Q: What does r2SCAN+rVV10 give for an F atom (in C2H6FSi; bonded to Si, and to Mo of the surface) of reacted SiMe3F (split into C2H6FSi (on Mo) and CH3 (on Mo)) on bare (110)-oriented molybdenum surface (coverage = 0.89/nm2) (remark: other products may be lower)?
A: The bond length F-Si is 1.70 Å, the bond length F-Mo (to the surface) is 2.32 Å and the height above the adsorbate-free surface's top heavy atom is 2.3 Å.